Simulation summary

diamond cubic Si (space group Fd-3m), Al on Si's site next to a vacancy of Si, charge 0, spin 1/2, about C2h symmetry, nucleus: Si with 3 Si at 2.35 to 2.40 Å and 1 Al at 2.78 Å, 3.69 Å from the atom with the most spin, mean of 4 alike
functional: HSE06
remark: sensitive to the k-mesh
N↑ − N↓ in the atom's Voronoi cell: 0.055 electrons
s-projected spin magnetization within the atom's PAW sphere: 0.005 electrons
p-projected spin magnetization within the atom's PAW sphere: 0.020 electrons